When Ir on Hf's site in monoclinic HfO2 [P21/c] (net spin 1 μB at charge -4 and 0 μB at charge -5, in a metastable form at charge -4) is calculated with DFT-HSE06 (remark: it has rearranged away from the named sites; one charge is never the lowest (negative U); the host also self-traps holes; such energies were too low in their lab check), the vertical emission energy if radiative (hole capture at charge -5) is 3.37 eV and the vertical photoionization energy (hole release from charge -4) is 5.59 eV.
We ran DFT-HSE06 on interstitial Li in zinc-blende SiGe [F-43m] (an ordered alloy, in the lowest form on its migration path) (remark: a rival form or path lies close; not checked against measurements) and found that its relaxation volume (charge +1, Fermi level at the valence band top) is 7.2 Å³ and its relaxation volume (charge +1, Fermi level at the conduction band bottom) is 4.3 Å³.
We ran ωB97M-V without VV10//ωB97X-D3(BJ) on gaseous W(CO)4(PF3) (name: tetracarbonyl(trifluorophosphine)tungsten) and found that its dipole moment is 2.95 D.
We ran DD-RSH-CAM on the P_N defect in wurtzite AlN [P63mc] and found that its zero phonon line (electron capture at charge +1) is 4.91 eV, its relaxation energy (electron capture at charge +1) is 0.79 eV, its mean phonon energy (electron capture at charge +1) is 73 meV, its lower bound on the Huang Rhys factor (electron capture at charge +1) is 10.9, its classical barrier to nonradiative capture (electron capture at charge +1) is 5.36 eV and its emission peak if radiative (electron capture at charge +1) is 4.12 eV.
When the formation of H2O and Ge(OH)3(OSnH3) from H2O2 and Ge(OH)3(SnH3) in aqueous solution (purely implicit solvation in pure water, undissociated molecules at 1 M) is calculated with PBE0-D3(BJ)/SMD//B3LYP-D4 (remark: checked against only a few measurements), the Gibbs energy of reaction at 25 °C is -337.8 kJ/mol.
We ran r²SCAN+rVV10 on a short-circuited Pt(111)/wurtzite Al0.67Sc0.33N(0001)/Pt(111) capacitor (8 cation planes thick, ordered alloy with zigzag chains of the rarer cation, fcc Pt strained to fit the film, abrupt single-domain model, with 1/3 H added for each outermost cation at its top interface, polarized toward the top interface) (remark: not checked against measurements) and found that its out-of-plane zero-field polarization of the structure in the film's middle (counted from the layered hexagonal structure) is 107.7 μC/cm², its electric displacement field in the film's middle is 108.5 μC/cm², its out-of-plane strain in the film's middle (relative to the bulk at the same in-plane lattice) is 0.2 % and its mean out-of-plane polar cation-anion offset in the bulk is 0.50 Å.
When O-site vacancy in an amorphous InGaZnO4 model cooled at 270 K/ps (168-atom cell, configuration 2, Fermi energy at the conduction band edge, ½O2 reference) is calculated with DFT-r2SCAN (remark: a learned potential made the glass; not checked against measurements; corrected for the glass's own relaxation), the lowest formation energy plus long-range migration barrier (charge +2) is 3.32 eV.
When a single gas-phase pair of neutral N and W atoms (positive sign corresponds to δ+ on W, lowest electronic state obtained) is calculated with scalar-relativistic r²SCAN, the dipole moment (0.2 Å apart) is -1.05 D, the dipole moment (0.25 Å apart) is -1.45 D, the dipole moment (0.3 Å apart) is -2.01 D, the dipole moment (0.35 Å apart) is -2.20 D, the dipole moment (0.4 Å apart) is -1.72 D and the dipole moment (0.45 Å apart) is -1.36 D.
When O2 adsorbed on bare θ-TaN(0001), ending in Ta (coverage 1.12 per nm², reacted: split into 2 × O (on Ta), 1 O-O bond opened) is calculated with r²SCAN+rVV10 (remark: the surface is metastable, as it has a lower form), the shortest bond from adsorbate O to surface Ta is 2.01 Å.
When hydrogen interstitial (H_i) in a-In-Ga-Zn-O with In:Ga:Zn = 5:1:3 (168-atom cell, configuration 5, Fermi energy at the conduction band edge, ½H2 reference) is calculated with DD-PBE0 (remark: a learned potential made the glass; not checked against measurements), the formation energy at the most stable site (charge +1) is -1.34 eV, the formation energy at the most stable site (charge -1, counting only the hydride at -1) is 0.72 eV and the formation energy at the most stable site (charge -1, as a hydroxyl beside two trapped electrons) is 0.07 eV.
We ran r²SCAN + spin-orbit coupling + a Boltzmann size-effect model on YNi2Ge2 [I4/mmm] (orientation-averaged, single crystal, diffuse surface scattering (p = 0)) (remark: not checked against measurements; its bulk resistivity comes from a calculation that missed its lab check) and found that its square-wire resistivity at 295 K (5 nm wide) is 49.2 μΩ cm, its square-wire resistivity at 295 K (10 nm wide) is 36.8 μΩ cm, its square-wire resistivity at 295 K (20 nm wide) is 30.5 μΩ cm and its square-wire resistivity at 295 K (50 nm wide) is 26.8 μΩ cm.
We ran LAK on r²SCAN geometries on an O atom (bonded to 2 In, 1 Ga and 1 Zn at 1.92 to 2.38 Å) in non-crystalline In–Ga–Zn oxide with [In]:[Ga]:[Zn] = 4:2:3 (sample 6, generated by quenching, no defect introduced) (remark: such values missed their lab check; a learned potential made the glass) and found that its quadrupole coupling C_Q of ¹⁷O is 4.06 MHz.
We ran BEEF-vdW on rescaled rev-vdW-DF2 geometries on Ir(111) with one Ir atom 2.2 Å below the surface replaced by C (optimized geometry has C off its nominal site) (remark: the same calculation in rev-vdW-DF2 missed its lab check on pure metals) and found that its substitution energy (C taken from gaseous CH4 minus 2 H2, Ir returned to solid Ir) is 3.55 eV and its segregation energy (from the like site 4.4 Å deep, negative if this site is favored) is -0.97 eV.
When the reaction Hf(N(CH3)2)(NH3)* → Hf(N(CH3)2)* + NH3* on Hf/N-terminated HfN(100) is calculated with rev-vdW-DF2 (remark: this method missed its lab check; the program warned about an electronic state), the activation barrier from the adsorbed reactant is 0.87 eV.
When the reaction of adsorbed AlF with adsorbed H to form adsorbed Al and adsorbed HF on Ru(0001) is calculated with rev-vdW-DF2 (remark: this method missed its lab check; only an estimate, as no saddle converged; the top lies below the separated reactants or products), the activation barrier from the separately adsorbed reactants is 2.41 eV.
We ran HSE06 on r²SCAN geometries on Si (Fd-3m) with In on 3.12% of the Si sites (1.5×10²¹ cm⁻³) (periodic array of neutral dopants, at the undoped r2SCAN lattice, no spin-orbit coupling) (remark: not checked against measurements) and found that its Fermi level below the valence band edge (undoped host with as many holes in jellium) is 0.397 eV.